With r2SCAN+rVV10, we obtain for C$_{13}$H$_{17}$ClN$_4$O$_4$ in P2$_1$ an electron effective mass m$_n$* (density of states) of 9.1 m_0, an effective density of states for electrons at T = 300 K of 6.9e+20 per cm³, an energy separation between the two lowest conduction bands of 0.00 eV, a valence-band hole effective mass of 8.3 m_0, a valence-band density-of-states effective mass of 8.6 m_0 and an effective density of states for holes at T = 300 K of 6.3e+20 per cm³.

Calculations on HfHgS$_2$ in R3m with r2SCAN+rVV10 yield an electron effective mass m$_n$* (density of states) of 1.4 m_0, an effective density of states for electrons at T = 300 K of 4.1e+19 per cm³, an energy separation between the two lowest conduction bands of 2.10 eV, a valence-band hole effective mass of 0.85 m_0, a valence-band density-of-states effective mass of 3.3 m_0 and an effective density of states for holes at T = 300 K of 1.5e+20 per cm³.

With r2SCAN+rVV10, we obtain for TaAuRb$_2$S$_4$ in Fddd an electron effective mass m$_n$* (density of states) of 1.5 m_0, an effective density of states for electrons at T = 300 K of 4.4e+19 per cm³, an energy separation between the two lowest conduction bands of 0.07 eV, a valence-band hole effective mass of 1.3 m_0, a valence-band density-of-states effective mass of 2.2 m_0 and an effective density of states for holes at T = 300 K of 8.1e+19 per cm³.

With r2SCAN+rVV10, we obtain for C$_8$H$_{17}$Cl$_4$N$_3$O$_4$Sn in Ima2 an electron effective mass m$_n$* (density of states) of 6.0 m_0, an effective density of states for electrons at T = 300 K of 3.7e+20 per cm³, an energy separation between the two lowest conduction bands of 0.00 eV, a valence-band hole effective mass of 23 m_0, a valence-band density-of-states effective mass of 15 m_0 and an effective density of states for holes at T = 300 K of 1.4e+21 per cm³.

Calculations on MgK$_4$F$_6$ in R$\bar{3}$c with r2SCAN yield an electron effective mass m$_n$* (density of states) of 0.60 m_0, an effective density of states for electrons at T = 300 K of 1.2e+19 per cm³, an energy separation between the two lowest conduction bands of 1.58 eV, a valence-band hole effective mass of 44 m_0, a valence-band density-of-states effective mass of 38 m_0 and an effective density of states for holes at T = 300 K of 5.9e+21 per cm³.

Calculations on IrZnSbO$_6$ in P4$_2$nm with r2SCAN yield an electron effective mass m$_n$* (density of states) of 7.1 m_0, an effective density of states for electrons at T = 300 K of 4.7e+20 per cm³, a separation between the lowest conduction band and the next one of the same spin of 0.00 eV, a valence-band hole effective mass of 1.9 m_0, a valence-band density-of-states effective mass of 5.9 m_0 and an effective density of states for holes at T = 300 K of 3.6e+20 per cm³.

With r2SCAN, we obtain for Ca3SiO4Br2 in P-1 an electron effective mass m$_n$* (density of states) of 0.41 m_0, an effective density of states for electrons at T = 300 K of 6.6e+18 per cm³, an energy separation between the two lowest conduction bands of 0.48 eV, a valence-band hole effective mass of 3.3 m_0, a valence-band density-of-states effective mass of 6.6 m_0 and an effective density of states for holes at T = 300 K of 4.2e+20 per cm³.

Calculations on HgTlCsCl$_6$ in P312 with r2SCAN+rVV10 yield an electron effective mass m$_n$* (density of states) of 1.1 m_0, an effective density of states for electrons at T = 300 K of 2.9e+19 per cm³, an energy separation between the two lowest conduction bands of 1.09 eV, a valence-band hole effective mass of 11 m_0, a valence-band density-of-states effective mass of 16 m_0 and an effective density of states for holes at T = 300 K of 1.6e+21 per cm³.